At the RPBE//r2SCAN+rVV10 level, the etch step CH2F2(g) → CH2F (on 1 N) + F (on 1 Si) (CH2F2 breaking its C-F bond) on clean (0001) face of beta-Si3N4 (periodic slab with a lateral area of 1.50 nm²) (remark: not checked against measurements; the surface is metastable, as it has a lower form) shows an E(TS) − E(adsorbed reactants) of 0.27 eV, an energy of the transition state with respect to the infinitely separated reactants of 0.00 eV and a reverse barrier height of 2.45 eV.
According to HSE06-D3(BJ)//r2SCAN+rVV10, the reaction Cl* + H* → HCl(g) (recombinative desorption) at two bonded surface atoms (Si-Cl and Si-H) on otherwise H-saturated Si(110) (1.25 nm² slab cell) (remark: r2SCAN+rVV10 missed its lab check on barriers) has an activation energy barrier (Ea) of 2.74 eV, an Ea,rev (from adsorbed products) of 0.02 eV and an effective energy barrier including the desorption step (largest climb from any state to any later state) of 3.06 eV.
At the r2SCAN+rVV10 level, the ligand transfer F* + Hhfac → hfac* + HF, which hands hfac to a top Al atom (originally bonded to 2 O and 2 F) on fluorinated alpha-Al2O3(0001), 10.2 F/nm² (lateral cell area of 1.37 nm²) (remark: this method missed its lab check on barriers; the starting site has a lower form) shows a forward activation barrier starting from the adsorbed reactant of 0.69 eV, an ETS − E_separated reactants of -0.68 eV, a reverse activation barrier relative to the adsorbed products of 0.30 eV and an overall activation barrier including product desorption (maximum energy increase from any state to a subsequent one) of 0.69 eV.
According to HSE06-D3(BJ)//r2SCAN+rVV10, the etch step *AsH + HF(g) → F (on 1 Ga) + *AsH-H (HF splitting its H-F bond) on GaAs(110), with one OH on each top Ga and one H on each top As (lateral cell area of 1.35 nm²) (remark: not checked against measurements; a higher saddle may lie on the way; the surface is metastable, as it has a lower form) has a forward activation barrier starting from the adsorbed reactant of 1.76 eV, an ETS − E_separated reactants of 0.92 eV and an activation energy of the reverse reaction of 0.71 eV.
According to optB88-vdW//r2SCAN+rVV10, the reaction OH* + triazole → C2H2N3* + H2O (triazole = 1,2,4-triazole) on a-SiO2 (4.1 OH/nm²) (lateral cell area: 1.45 nm²) (remark: r2SCAN+rVV10 missed its lab check on barriers; one patch of a glass that a learned potential made; the slab has a lower form) has an ETS − EIS, with the adsorbed state as initial state (IS) of 1.39 eV and an energy of the transition state with respect to the separated reactants of 0.06 eV.
At the rev-vdW-DF2//r2SCAN+rVV10 level, the etch step F(g) → F (on its neighbour Si), with the surface's Si-Si parted (the first reaction of F• near the Ge-Si dimer bond of (*Ge)2(*SiF)GeF) on Si0.5Ge0.5(100)-(2×1) with one F per dimer atom (lateral cell area of 1.22 nm²) (remark: r2SCAN+rVV10 missed its lab check on barriers; a barrierless path may exist; a lower path may exist; another bond may react more easily; its electronic state is in doubt; one random arrangement of the alloy; semilocal DFT tends to lower or remove radicals' barriers; the etchant has already bound at the start; the saddle may be that of another motion) shows an energy barrier from the start of the reaction path of 0.25 eV and an ETS − E_separated reactants of -3.20 eV.
According to optB88-vdW//r2SCAN+rVV10, the reaction BuSH → C4H9S* + H* (by C-H scission; BuSH = butanethiol) on clean Ru(0001) surface (lateral cell area: 1.01 nm²) (remark: r2SCAN+rVV10 missed its lab check on barriers) has an ETS − EIS, with the adsorbed state as initial state (IS) of 0.61 eV and an energy of the transition state with respect to the separated reactants of -1.10 eV.
According to rev-vdW-DF2//r2SCAN+rVV10, the reaction C6H6N* + H2O → aniline + OH* at a full inhibitor layer of aniline (bound by aniline → C6H6N* + ½ H2; 4.5 per nm²) on TiN (100), bare (lateral cell area: 1.78 nm²) (remark: r2SCAN+rVV10 missed its lab check on layers' densities and losses) has an ETS − EIS, with the adsorbed state as initial state (IS) of 0.14 eV, an energy of the transition state with respect to the separated reactants of -0.99 eV, a reaction energy to the adsorbed products, relative to the separated reactants of -1.23 eV, a reaction energy between isolated reactants and isolated products of 0.34 eV, an overall energy change from isolated reactants to isolated products (with annealing of the surface) of 0.10 eV and a ΔE_des (gaseous product) of 1.57 eV.
At the RPBE//r2SCAN+rVV10 level, the reaction SiMe3(OMe) → SiMe3* + OMe* (SiMe3(OMe) = methoxytrimethylsilane) on clean Cu(111) surface (lateral cell area: 0.88 nm²) (remark: r2SCAN+rVV10 missed its lab check on barriers) shows an ETS − EIS, with the adsorbed state as initial state (IS) of 1.91 eV and an energy of the transition state with respect to the separated reactants of 2.51 eV.
At the ωB97M-V//r2SCAN+rVV10 level, the ligand transfer F* + HI → I* + HF, which hands I to a top Hf atom (originally bonded to 5 F and 1 O) on amorphous HfO2 surface with an F coverage of 6.7 nm⁻² (lateral cell area of 1.19 nm²) (remark: r2SCAN+rVV10 missed its lab check on barriers; one patch of a glass that a learned potential made; the barrier may be largely the molecule's release from another site; the products lie above the transition state; the saddle covers only part of the step; the surface is metastable, as it has a lower form) shows a forward activation barrier starting from the adsorbed reactant of 0.83 eV, an ETS − E_separated reactants of 0.20 eV and an overall activation barrier including product desorption (maximum energy increase from any state to a subsequent one) of 0.85 eV.
At the rev-vdW-DF2//r2SCAN+rVV10 level, the reaction O-H* + HfCp2Cl2 → O-Hf(C5H5)Cl2* + CpH (HfCp2Cl2 = dichlorobis(cyclopentadienyl)hafnium) on hydroxylated monoclinic ZrO2(-111) with 4.5 bridging OH nm⁻² (lateral cell area: 1.33 nm²) (remark: r2SCAN+rVV10 missed its lab check on barriers; a higher saddle may lie on the way; a lower path may exist; includes a rearrangement of the surface; other bonds change too) shows an ETS − EIS, with the adsorbed state as initial state (IS) of 1.18 eV.
According to r2SCAN+rVV10, the reaction PH2C(CH3)3(g) → PHC(CH3)3* + H* (dissociative adsorption) at two bonded surface atoms (bare Ge and bare Ge) on otherwise H-saturated Ge(110) (1.36 nm² slab cell) (remark: this method missed its lab check on barriers) has a surface reaction barrier from the adsorbed reactant, E_act of 0.98 eV, an ETS − E(separated reactants) of -0.40 eV and an activation energy of the reverse reaction of 1.05 eV.